{"compound": "MgZrSn", "space_group": "P4/nmm", "system": "(100) surface, 10.2 Å film", "method": "HSE12", "remark": "doubtful: it includes the strain energy of another functional's geometry", "surface energy per unit area [J/m2]": 1.37}